DFT results

| Compound | Symmetry | Case | Theory | Remark | Result |
|---|---|---|---|---|---|
| La2Au4Ga3Sb | P-4m2 | As substituting for Sb, 1 in 4 | r2SCAN | - | energy of substitution 0.0 eV |
| YLa2Mg | P4mm | neutral antisite La on the Mg sublattice (La_{Mg}), 32-atom cell | r2SCAN-L | - | average DOS within approximately ±0.4 eV of the Fermi level 1.375 states/eV per atom |
| CuSr | R-3m | - | r2SCAN+SOC | doubtful: it includes the strain energy of another functional's geometry | enthalpy of formation -0.1 eV atom⁻¹ |
| In2MgPo4 | I-4 | Cd dopant on a Mg site (Cd_{Mg}), 1 in 5 | DD-RSH-CAM | - | theoretical largest gap near EF 0.928 eV; theoretical energy separation between the highest filled and lowest empty states 0.928 eV |
| ordered Ge2.5Si1.5C3 | Cm | Al dopant on a Si site (Al_{Si}) (site 3 of 3), 1 in 9 | LDA | doubtful: it includes the strain energy of another functional's geometry | energy of substitution 0.3 eV |
| NbHf2TiTe8 | P1 | - | SCAN+rVV10 | - | average DOS within approximately ±0.4 eV of the Fermi level 0.438 states/eV per atom |
| Mo2Ta3 | I4/mmm | Mn dopant on a Mo site (Mn_{Mo}), 1 in 10 | OFR2 | doubtful: it includes the strain energy of another functional's geometry | energy of substitution 0.1 eV |
| Y3Pd2Al | P4/mmm | (110) surface, 9.8 Å film | WC | - | workfunction 2.8 eV |